First-principles data

monoclinic Pt₂IrSi₄ (C2/m, no. 12) by r2SCAN meta-GGA → mean distance from the Si site to its 5 nearest neighbours 2.467 Å